Computed values

Formula & Symmetry & Case & Theory & Maximum host-atom displacement Δr$_{max}$ [Å] \\
\hline
Si$_{4}$CGe$_{3}$ & C2, No. 5 & Cu$_{i}$ (q = 0), 64-atom cell & r²SCAN & 0.123 \\
Ca$_{3}$LaSn$_{12}$ & P4/mmm, No. 123 & N$_{i}$ (q = 0), 32-atom cell & r²SCAN & 0.217 \\
SrRuTeO$_{6}$ & P312, No. 149 & Te$_{i}$ (q = 0), 27-atom cell & HSE06 & 0.437 \\
Y$_{2}$GaSi$_{2}$ & P4/mbm, No. 127 & H$_{i}$ (q = 0), 30-atom cell & r²SCAN & 0.183 \\
Rb$_{2}$Ti$_{6}$O$_{13}$ & C2/m, No. 12 & O$_{i}$ (q = 0), 42-atom cell & HSE06 & 0.693 \\
Sc4CN & P2/m & neutral N interstitial, 24-atom cell & PBEsol & 0.129 \\
CsScHgF$_{6}$ & P312, No. 149 & Kr$_{i}$ (q = 0), 27-atom cell & r²SCAN & 4.450 \\
Ga$_{7}$P$_{6}$As & R3m, No. 160 & Cu$_{i}$ (q = 0), 42-atom cell & r²SCAN & 0.073 \\
SrLaTi$_{2}$O$_{6}$ & Pmn2$_{1}$, No. 31 & Sr$_{La}$ (q = 0), 40-atom cell & r²SCAN & 0.120 \\
SiC & Amm2, No. 38 & Si$_{C}$ (q = 0) (next to 2 C), 48-atom cell & HSE06 & 0.305 \\
Au$_{14}$ZnIn & P4/mmm, No. 123 & In$_{i}$ (q = 0), 32-atom cell & r²SCAN & 1.884 \\
portlandite (CaH$_{2}$O$_{2}$) & - & Ca$_{i}$ (q = 0), 70-atom cell & r²SCAN & 1.706 \\
La2ZrPd9 & P4/mmm & neutral La interstitial, 24-atom cell & r²SCAN & 0.624 \\
Hf$_{4}$AlGe$_{7}$ & C2, No. 5 & Hf$_{Al}$ (q = 0), 48-atom cell & r²SCAN & 0.092 \\
Ca$_{5}$In & P4/mmm, No. 123 & In$_{i}$ (q = 0), 24-atom cell & r²SCAN & 0.253 \\
Ti2GaC & R-3m & neutral C interstitial, 64-atom cell & r²SCAN & 0.184 \\
GeSi$_{5}$ & C222, No. 21 & H$_{i}$ (q = 0), 48-atom cell & r²SCAN & 0.442 \\
MgRh$_{2}$Al & Fm$\bar{3}$m, No. 225 & C$_{i}$ (q = 0), 32-atom cell & r²SCAN & 0.504 \\
Rb2Ag2SeTe & P-6m2 & neutral Rb interstitial, 24-atom cell & r²SCAN & 0.777 \\
As$_{2}$OS$_{2}$ & P1, No. 1 & As$_{i}$ (q = 0), 30-atom cell & r²SCAN+D3(BJ) & 1.327 \\
Y3Au2Ag3 & P31m & neutral H interstitial, 24-atom cell & r²SCAN & 0.269 \\
TaAl2 & Pnma & neutral O interstitial, 24-atom cell & r²SCAN & 0.241 \\
Ag2H2OFI & P21 & neutral Ag vacancy (7-fold site), 28-atom cell & PBEsol & 0.361 \\